DFT results

Compound & System & Theory & Remark & Stable charge state at the a-ZrO$_2$ VBM [e] & Thermodynamically stable charge state for E$_F$ at the a-ZrO$_2$ CBM [e] \\
\hline
interstitial O near the a-ZrO$_2$/a-Al$_2$O$_3$ interface & 2.6 Å into the amorphous Al2O3 from interface 2, bonded to 2 Al + 1 O at charge +2, bonded to 3 Al at charge -2 & TASK & one site in one model; shallow levels aren't counted; the defect moves or rebonds away from this site; its depth differs with its charge & 2 & -2 \\
complex of one oxygen vacancy and 2 hydrogen atoms near the a-ZrO$_2$/a-SiO$_2$ interface & 1.2 Å into the amorphous ZrO2 from interface 1 & HISS & one site in one model; shallow levels aren't counted; the passivant doesn't stay bonded at the defect; the defect moves or rebonds away from this site; a nearby site is lower; a lower state of another sort isn't counted & 4 & 0.00 \\